* rock-salt rubidium bromide, (001) facet, 10.2 Å film: LDA (VWN) calculated Eg^dir 4.090 eV [measured: bulk RbBr (rocksalt, Fm-3m): band gap = 7.4 eV]